DFT results

Q: What does HSE06 on r2SCAN geometries give for a Zn atom (bonded to 4 O; 2.72 Å from the defect) at an O vacancy holding one H (charge -1; as H on metal; the missing O was bonded to 1 In, 1 Ga and 1 Zn; nearest metals Ga at 1.8 Å, Zn at 2.1 Å, In at 2.6 Å, Zn at 2.7 Å and Zn at 3.3 Å) in amorphous InGaZnO4 (remark: such values missed their lab check; a learned potential made the glass; it may ionize in a larger cell; metals trap two of the electrons, and in HSE06 such forms are almost never as stable as charge +1; includes a lasting rearrangement of the glass; the sign means little, as η is near 1)?
A: The quadrupole coupling C_Q of ⁶⁷Zn is -19.9 MHz.